Calculated properties

r2SCAN gives monoclinic Hf₁₀CuC₈S₄ in P2/m, #10 a B_0 of 159 GPa.

r2SCAN+U gives Ca2Fe10O17 in P321 an elastic shear modulus of 61 GPa and a modulus of elasticity in tension of 161 GPa.